Simulation summary

compound	space group	system	functional	remark	result
Al7P4SbAs2	P1	-	hybrid DFT (HSE06)	doubtful: it includes the strain energy of another functional's geometry	energy of mixing from Al7P4Sb3 and Al7P4As3 in the R3 structure 5.657 meV/atom
CdIn₄P₄Se	R3m, #160	-	PET-OMat-S (machine-learned potential)	-	lowest optical phonon at the zone centre (negative if imaginary) 32.41 cm⁻¹
TiWAl intermetallic	P6₃/mmc, #194	-	DFT (PBEsol)	-	bulk modulus 185 GPa
In3GaAs3Sb	Pm	-	hybrid DFT (HSE06)	-	volume 29 Å³ per atom
Mn₂GeS₄	I-42m, #121	with the lattice vectors of Mn₂GeSe₄	DFT (PBEsol)	-	mean distance to the nearest neighbour 2.310 Å; mean distance from the S site to its 3 nearest neighbours 2.352 Å
Fe2Co4AlGaC2	I4/mmm	-	MACE-MPA-0 (machine-learned potential)	-	bulk modulus 204 GPa
AgTlGeF₆	P312, #149	(0001) in-plane biaxial strain of -4.5%, no out-of-plane cell relaxation	DD-r2SCANH	-	calculated smallest direct gap 7.626 eV
In₄Ga₃N₃As₄	R3m, #160	-	PET-OMAD-S (machine-learned potential)	-	lowest optical phonon at the zone centre (negative if imaginary) 14.79 cm⁻¹
Pd₄Se₃S₅	P3m1, #156	-	optB88-vdW	-	formation energy -0.3 eV per atom
heazlewoodite (Ni₃S₂)	-	-	DFT (PBEsol)	-	density of states within about 0.2 eV of the Fermi level 0.377 states/eV per atom
NbRu₅Al₄ intermetallic	P4/mmm, #123	-	DFT (r2SCAN)	-	density of states within about 0.2 eV of the Fermi level 0.571 states/eV per atom
rhenium oxide (ReO₃)	P6₃22, #182	-	MS1	-	density of states within about 0.4 eV of the Fermi level 0.266 states/eV per atom; energy relative to the Pm-3m structure 86.85 meV/atom